Calculated properties

At the MS-B86bl level, a (110) slab of Ba2SrIn (I-4, #82) (10.0 Å thick) (remark: doubtful: it includes the strain energy of another functional's geometry) shows a surface energy per unit area of 0.36 J/m2.

According to GGA-PBEsol, CaYPd4Ga2 (P-6m2, #187) has a density of states N(E) averaged over approximately EF ± 0.4 eV of 0.482 states/eV per atom.

According to HSE, a (001) slab of LiCrGe2O6 (C2/c, #15) (10.2 Å thick) has a highest spin moment of any atom of 2.536 μB.

At the r²SCAN level, cobalt at the manganese position (Co_Mn) in MnAl (manganese aluminum) (Pm-3m, #221) (1/16 substitution) shows a density of states N(E) averaged over approximately EF ± 0.4 eV of 0.512 states/eV per atom, a spin polarisation in the vicinity of the Fermi level of -35.23 %, a M_tot per cell of 49.27 μB and a highest spin moment of any atom of 3.425 μB.

At the HSEsol+SOC level, a (10-10) slab of ScZrIn (P6_3/mmc, #194) (17.3 Å thick) (remark: doubtful: the cells may differ in a second way, such as a distortion that only some of them made, so their differences needn't come from the stated change) shows a density of states N(E) averaged over approximately EF ± 0.2 eV of 0.722 states/eV per atom.

At the LDA level, a (101) slab of RuCu2Al3 (P4/mmm, #123) (14.2 Å thick) shows an electron work function of 4.67 eV.

At the PBEsol+DMFT level, a (100) slab of TbNiSb2 (P4/nmm, #129) (6.4 Å thick) shows a largest long-lived d-shell local moment in the paramagnetic state of 0.118 μB, a maximum equal-time d-shell moment of 1.009 μB and a quasiparticle mass enhancement factor m*/mb of 1.231.

At the r²SCAN+rVV10 level, cobalt at the palladium position (Co_Pd) (site 4 of 5) in ScZr3Pd12 (P4/mmm, #123) (1/24 substitution) shows a substitution energy of 1.61 eV.